DFT results

## a-SiO2 (4.1 OH/nm²), reaction O-H* + MoOF4 → O-MoF4(OH)*, A = 1.45 nm², P = 10 Pa
transition-state theory on ωB97M-V//r2SCAN+rVV10 results
remark: r2SCAN+rVV10 missed its lab check on sticking probabilities; one patch of a glass that a learned potential made; the product can fall back, so it assumes a further step that takes 1 s; the slab has a lower form; with estimated vibrations
log10 of the net rate per site in s⁻¹ at 150 °C, ignoring competing reactions: -12.9
log10 of the net rate per site in s⁻¹ at 250 °C, ignoring competing reactions: -13.1
log10 of the net rate per site in s⁻¹ at 350 °C, ignoring competing reactions: -13.3
log10 of the net rate per site in s⁻¹ at 450 °C, ignoring competing reactions: -13.4

## aqueous cleavage of the Si-H bond of Si(SiH3)(CH3)(OH)-H (a cluster model of silicon with carbon) by F⁻, 3 additional explicit water molecules, 1 M etchant, associative mechanism
PBE0-D3(BJ)/SMD//B3LYP-D4 results
remark: this method missed its lab check
ΔGRC relative to isolated reactants (T = 25 °C): 18.2 kJ/mol
relative Gibbs energy of intermediate 1 (adduct, 25 °C, separated reactants = 0): 51.3 kJ/mol
free energy of the second transition state (Si–H bond breaking) relative to the isolated reactants at 25 °C: 80.5 kJ/mol
ΔG of the second intermediate vs. separated reactants (bond broken, new group bound to the center, 25 °C): 62.8 kJ/mol
relative Gibbs energy of the post-reaction complex (25 °C, separated reactants as zero): -46.4 kJ/mol

## Zn⁺ + OAc + 2e⁻ product channel in the electron ionization of gas-phase Zn(OAc)
CCSD(T)//ωB97X-D3(BJ) results
remark: not checked against measurements
thermochemical threshold Eth(0 K): 11.62 eV

## monoclinic HfO2, (H_i–N_O) defect complex, ground-state structure at each charge state q
DFT-HSE06 results
remark: the pair may not be bound; it may have changed its form; not checked against measurements
change in defect formation energy at -2% biaxial strain in the (001) plane for charge state -2, with the Fermi level at the VBM: 321 meV

## hydrogenated amorphous silicon carbonitride (SiCN:H) with 39% H (modelled as Si36N22C28H54), reaction Si-CH3 + H2S → Si-SH + CH4 of one molecule with one Si-CH3 bond, at one 1.87 Å bond picked as typical, with the attacked Si bonded to 1 H and 3 C, and the leaving C to 3 H and 1 Si at angles of 105°, 113° and 114° to the bond
r2SCAN+rVV10 results
remark: not checked against measurements; the glass is a bond-switching model
relative energy ΔE of the reactant complex (free gas + empty glass = 0): -0.32 eV

## gas-phase dissociation SnH(vinyl)⁻ → Sn(vinyl)⁻ + H
ωB97M-V//ωB97X-D3(BJ) results
remark: not checked against measurements
energy of dissociation at 0 K: 2.69 eV

## gas-phase fragmentation of PbCl2⁺ to Cl⁺ and neutral PbCl
ωB97M-V//ωB97X-D3(BJ) results
remark: not checked against measurements
energy of dissociation at 0 K: 6.36 eV

## AlN(10-10), with one NH2 on each top Al and one H on each top N, etch step *Al + *NH2 + HBr(g) → *Al-Br + NH3(g) (HBr turning NH2 into NH3), 0.93 nm² cell
RPBE//r2SCAN+rVV10 results
remark: not checked against measurements
overall reaction energy (isolated reactants to isolated products): -0.75 eV
overall reaction energy at the best site identified (reactants and products both separated): -0.85 eV

## gas-phase dissociative attachment (e + Sb(SH) → SH + Sb⁻)
B2GP-PLYP-D3(BJ)//ωB97X-D3(BJ) results
remark: not checked against measurements
thermochemical threshold Eth(0 K): 1.37 eV

## bixbyite In2O3, Co_In defect, charge +1, spin 1/2, on the In site with 6 O at a mean 2.18 Å, about S6 symmetry, nucleus: In with 6 O at 2.14 to 2.23 Å, 6.35 Å from the atom with the most spin, mean of 6 alike
PBEsol on HSE06 geometries results
remark: the isotropic part lacks core polarization
A_iso(¹¹⁵In): -0.27 MHz
¹¹⁵In anisotropic HF coupling A_aniso (A∥ = A_iso + 2A_aniso): 0.06 MHz

## neutral He atom interacting with a neutral In atom in vacuum, zero of energy at infinitely separated atoms, lowest electronic state obtained
scalar-relativistic Hartree-Fock results
remark: not checked against measurements
interaction energy at a separation of 0.7 Å: 84.45 eV
interaction energy at a separation of 0.8 Å: 55.08 eV
interaction energy at a separation of 0.9 Å: 36.14 eV
interaction energy at a separation of 1 Å: 23.68 eV
interaction energy at a separation of 1.1 Å: 15.66 eV
interaction energy at a separation of 1.2 Å: 10.49 eV

## amorphous phase of In-Ga-Zn-O with 1:1:4 cation stoichiometry, O atom (bonded to 2 In and 2 Zn; 3.09 Å from the defect) at interstitial H (charge -1; as H on metal; nearest metals In at 1.8 Å, Ga at 2.4 Å, Zn at 2.6 Å, Zn at 2.7 Å and Ga at 3.3 Å)
LAK on r2SCAN geometries results
remark: such values missed their lab check; a learned potential made the glass; usually not the lowest form at this charge
C_Q (e²qQ/h) of ¹⁷O: -2.02 MHz

## dissociative electron attachment to gas-phase HfO(OH)2 producing HfO(OH)⁻ and OH
PBE0-D3(BJ)//ωB97X-D3(BJ) results
remark: not checked against measurements
thermochemical threshold Eth(0 K): 3.55 eV

## the gas-phase ligand exchange Cu(Me-amd) + SiH2Cl2 → CuCl + SiH2ClN(C(CH3)(NCH3))(CH3), Me-amd: N,N'-dimethylacetamidinate
CCSD(T)//ωB97X-D3(BJ) results
remark: not checked against measurements
enthalpy of reaction at 298 K: -46.7 kJ/mol

## gaseous tetrakis(ethylmethylamido)zirconium (Zr(NEtMe)4), Zr atom (bonded to 4 N), molecule in isolation
r2SCAN ΔSCF on r2SCAN+rVV10 geometries results
remark: its lab check passed, but lacked some of these elements; its calibration, in a metal, may not carry over; less sure for a transition metal in a compound
Zr 3d5/2 XPS binding energy on the vacuum scale with single-line experimental calibration: 185.15 eV

## F-terminated β-Ga2O3(010) (11.6 F/nm²), reaction Ga* + 3 F* + Htfac(g) → Ga vacancy + GaF2(tfac)(g) + HF(g) (tfac = trifluoroacetylacetonate) at a top Ga atom (originally bonded to 3 F and 2 O), 1.37 nm² slab cell
HSE06-D3(BJ)//r2SCAN+rVV10 results
remark: r2SCAN+rVV10 missed its lab check on which materials etch; the surface is metastable, as it has a lower form
ΔE_rxn per atom removed (overall reaction): 3.44 eV